First-principles data

Sr3GeS4 (R3m)
functional: r2SCAN, averaged at 300 K
⟨mh*⟩: 0.45 m₀

In2Al2Sb2O7 (P-3m1, #164)
functional: a calculation of effective masses (r2SCAN on HSE06's structure, without spin-orbit coupling)
⟨mh*⟩: 6.18 m₀
conduction-band density of states effective mass: 0.88 m₀
electron effective mass in the lightest direction: 0.51 m₀
effective electron mass mn* in the direction of largest mass: 0.67 m₀
vertical energy gap from the conduction band edge to the next band up: 1.08 eV
hole density-of-states effective mass: 18.10 m₀

Zn2P2Se6 (R-3, #148)
functional: r2SCAN+rVV10, averaged at 300 K
⟨mh*⟩: 0.69 m₀

Ge2SiTe3 (P3m1, #156)
functional: r2SCAN, averaged at 300 K
⟨mh*⟩: 0.17 m₀

KCuBeSiSe4 (Ama2)
functional: r2SCAN+rVV10, averaged at 300 K
⟨mh*⟩: 0.78 m₀

α-ZrI2 (P2_1/m, #11)
functional: r2SCAN, averaged at 300 K
⟨mh*⟩: 0.85 m₀

NiSeO4 (Cmcm, #63)
functional: r2SCAN+rVV10, averaged at 300 K
⟨mh*⟩: 4.58 m₀

Li2Ba3CuAs3 (lithium barium copper arsenide) (P3m1, #156)
functional: r2SCAN, averaged at 300 K
⟨mh*⟩: 0.41 m₀

CrSBr (Pmmn)
functional: r2SCAN+rVV10, averaged at 300 K
⟨mh*⟩: 1.06 m₀

rhombohedral Al4C3
functional: r2SCAN+rVV10, averaged at 300 K
⟨mh*⟩: 1.85 m₀

Na2CuP (Cmcm)
functional: r2SCAN, averaged at 300 K
⟨mh*⟩: 0.78 m₀

cotunnite-type PbBr2 (Pnma)
functional: r2SCAN, averaged at 300 K
⟨mh*⟩: 1.85 m₀

BeGeO3 (C2/m, #12)
functional: r2SCAN, averaged at 300 K
⟨mh*⟩: 2.23 m₀

In3Te4I (Cm, #8)
functional: r2SCAN+rVV10, averaged at 300 K
⟨mh*⟩: 0.79 m₀

Li8ZrO6 (lithium zirconium oxide) (R-3, #148)
functional: r2SCAN, averaged at 300 K
⟨mh*⟩: 3.04 m₀

TlSbS2 (R3)
functional: r2SCAN, averaged at 300 K
⟨mh*⟩: 0.82 m₀

KBaSb (potassium barium antimonide) (P6_3/mmc, #194)
functional: r2SCAN+rVV10, averaged at 300 K
⟨mh*⟩: 0.23 m₀

Li2ThN2 (P-3m1)
functional: r2SCAN, averaged at 300 K
⟨mh*⟩: 0.89 m₀

Cs2AuScI6 (cesium gold scandium iodide) (Fm-3m, #225)
functional: r2SCAN+rVV10, averaged at 300 K
⟨mh*⟩: 0.60 m₀

KRhO2 (potassium rhodium oxide) (R-3m, #166)
functional: r2SCAN, averaged at 300 K
⟨mh*⟩: 8.02 m₀

AgCrTiS4 (P2/m)
functional: r2SCAN+rVV10, averaged at 300 K
⟨mh*⟩: 0.31 m₀

Sr3ZnSb2O9 (P-3m1, #164)
functional: r2SCAN, averaged at 300 K
⟨mh*⟩: 1.80 m₀

CaSnI4 (calcium tin iodide) (Pmm2, #25)
functional: r2SCAN, averaged at 300 K
⟨mh*⟩: 0.64 m₀

LiYS2 (lithium yttrium sulfide) (I4_1/amd, #141)
functional: r2SCAN, averaged at 300 K
⟨mh*⟩: 0.93 m₀

SrCu2SiSe4 (I222, #23)
functional: PBE, averaged at 300 K
⟨mh*⟩: 0.43 m₀

Cs2Sn2O3 (P21)
functional: r2SCAN+rVV10, averaged at 300 K
⟨mh*⟩: 1.62 m₀

BeCN2 (Pc, #7)
functional: r2SCAN+rVV10, averaged at 300 K
⟨mh*⟩: 0.83 m₀

Al2CO (Pna2_1, #33)
functional: r2SCAN, averaged at 300 K
⟨mh*⟩: 1.30 m₀

NaBiO2 (C2/c)
functional: r2SCAN+rVV10, averaged at 300 K
⟨mh*⟩: 0.78 m₀

KHf2N3 (I4/mmm)
functional: PBE, averaged at 300 K
⟨mh*⟩: 0.592 m₀

Li4CuCl5 (P63mc)
functional: r2SCAN+rVV10, averaged at 300 K
⟨mh*⟩: 2.48 m₀

BiSbO2I2 (Pmma, #51)
functional: r2SCAN+D4, averaged at 300 K
⟨mh*⟩: 0.95 m₀